Formula	Space group	Functional	Remark	Result
Cu2CdGeS3Te	Cm	vdW-DF-C09	doubtful: the gap is so narrow that the bands may be inverted	orientationally averaged effective hole mass (harmonic average) 0.210 m0
ordered Ba1.5Sr0.5PbS4	C2	DFT (PBEsol)	-	orientationally averaged effective hole mass (harmonic average) 0.656 m0; G_H 15.28 GPa; polycrystalline Young's modulus (Hill) 39.48 GPa; VRH Poisson's ratio 0.292; v_L (polycrystal) 3.288 km s⁻¹
ordered AlP0.2Sb0.8	R3m	DFT-LDA	-	orientationally averaged effective hole mass (harmonic average) 0.210 m0
CrCdAlF6	P312	r2SCAN meta-GGA	doubtful: two programs disagree under PBEsol	orientationally averaged effective hole mass (harmonic average) 1.697 m0
Sn2TaNbO7	Cm	r2SCAN meta-GGA	-	orientationally averaged effective hole mass (harmonic average) 0.873 m0; ω_max(Γ) of the simulation cell 836.6 cm-1; energy of mixing ΔE_mix (reference states: Sn2Nb2O7 and Sn2Ta2O7, both in space group C2/m) 0.267 meV/atom
RbOsF6	R-3m	DFT-LDA	doubtful	orientationally averaged effective hole mass (harmonic average) 7.460 m0
SrTeO4	R-3m	DFT (PBEsol)	doubtful	orientationally averaged effective hole mass (harmonic average) 2.428 m0
LiInO2	P3m1	r2SCAN meta-GGA	doubtful	orientationally averaged effective hole mass (harmonic average) 1.265 m0
TlCu3SeS	C2/m	HSE06 hybrid DFT	-	orientationally averaged effective hole mass (harmonic average) 0.559 m0
HfH2SeS	C2/m	rVV10	doubtful	orientationally averaged effective hole mass (harmonic average) 0.287 m0
LiLuS2	R-3m	vdW-DF2	-	orientationally averaged effective hole mass (harmonic average) 0.925 m0; G_H 29.78 GPa; polycrystalline Young's modulus (Hill) 74.29 GPa; C11 115.2 GPa; C12 29.05 GPa
PoAl2S4	I4/m	r2SCAN meta-GGA	-	orientationally averaged effective hole mass (harmonic average) 0.993 m0
Sc2Se3	C2/m	r2SCAN meta-GGA	-	orientationally averaged effective hole mass (harmonic average) 0.348 m0; relative total energy (R-3 phase taken as zero) -16.03 meV/atom
Li2Na2HfTe4	C222	rev-vdW-DF2	doubtful	orientationally averaged effective hole mass (harmonic average) 3.161 m0
Ba2SnOS3	Immm	DFT (PBEsol)	doubtful	orientationally averaged effective hole mass (harmonic average) 0.680 m0
Sr2ZnSeO6	Fm-3m	mBJ	-	orientationally averaged effective hole mass (harmonic average) 1.387 m0